DFT results

Rb2PbZnI6 in R3
functional: r2SCAN+rVV10
E_form: -1.04 eV/atom

SrCoAgP in P4/nmm
functional: r²SCAN
E_form: -0.60 eV/atom

Cu9Mg3Y2 in C222, No. 21
functional: r²SCAN
E_form: -0.14 eV/atom

IrK2CsO2 in Pnnm, No. 58
functional: r2SCAN+rVV10
E_form: -1.06 eV/atom